Computed values

low-density a-InGaZnO4 (ρ = 5.53 g/cm³), O atom (neighbours Zn at 1.98 Å (which has 4 O), In at 2.06 Å (5 O), In at 2.07 Å (5 O), In at 2.48 Å (6 O); 2.63 Å from the defect) at an O vacancy holding one H (charge +1; as H on metal; the missing O was bonded to 3 In and 1 Ga; nearest metals Ga at 1.9 Å, In at 2.2 Å, In at 2.4 Å, In at 2.6 Å and Zn at 3.3 Å) by DFT (r2SCAN) (remark: such values missed their lab check; a learned potential made the glass; includes a lasting rearrangement of the glass) → electric quadrupole coupling constant C_Q of the O-17 nucleus 3.36 MHz, quadrupole asymmetry parameter η 0.33